Computed values

Within rev-vdW-DF2, 1T-VSe2 (P-3m1) is found to have a mean atomic volume of 19.7 Å³/atom.
Within GLLB-SC, claudetite (arsenic(III) oxide) (P2_1/c) (geometry: r2SCAN-rVV10) is found to have a computed smallest direct gap of 6.18 eV. In the lab, it shows a band gap of 4.0 eV (monoclinic).